{"formula": "rutile SnO2", "case": "complex of a N substitutional on O and a N substitutional on O, charge 0, spin 1, about C2h symmetry, nucleus: Sn with 6 O at 2.06 to 2.07 Å, 3.79 Å from the atom with the most spin, mean of 4 alike", "xc": "r2SCAN on HSE06 geometries", "remark": "the isotropic part lacks core polarization", "isotropic ¹¹⁹Sn hyperfine coupling a [MHz]": 8.80, "axial ¹¹⁹Sn hyperfine coupling b (A∥ = a + 2b) [MHz]": -0.59}